Calculated properties

* amorphous InGaZnO4 of low density (5.53 g/cm³), Zn atom (neighbours O at 1.93, 1.99 and 2.04 Å; H at 1.76 Å; nearest metal Zn at 3.02 Å; 1.76 Å from the defect) at an O vacancy holding two H (charge +2; as one H on metal and a hydroxyl; the missing O was bonded to 1 In, 1 Ga and 1 Zn; nearest metals Zn at 1.9 Å, In at 2.1 Å, Ga at 2.7 Å, Zn at 3.4 Å and Zn at 3.4 Å): r²SCAN ΔSCF (remark: not checked against measurements; a learned potential made the glass; without the cell's charged background, about 0.2 eV higher per unit of positive charge) core-level Zn 2p binding-energy shift (relative to its element's mean in the defect-free film) 0.62 eV